First-principles data

OH-terminated amorphous SiO₂ (4.1 OH nm⁻²), reaction C5H9O2* + H* → tBuCOOH at a full inhibitor layer of pivalic acid (bound by tBuCOOH + OH* → C5H9O2* + H2O; 2.8 per nm²), 1.45 nm² cell by transition-state theory on optB88-vdW//r2SCAN+rVV10 (remark: r2SCAN+rVV10 missed its lab check on layers' densities and losses; an approximate top, which may be no true saddle; an unconfirmed saddle; one patch of a glass that a learned potential made; the saddle covers only part of the step; the slab has a lower form; with estimated vibrations) => activation energy of the forward reaction from the local Arrhenius slope at 250 °C 1.07 eV, 250 °C rate constant in the forward direction, as log10(k/s⁻¹) 2.9, log10(k_rev/s⁻¹) at 250 °C 11.3